Simulation summary

[DFT-HSE06] orthorhombic MoNi (space group Pmma, orthorhombic) (remark: without LO-TO splitting): highest optical phonon frequency at Γ = 253 cm-1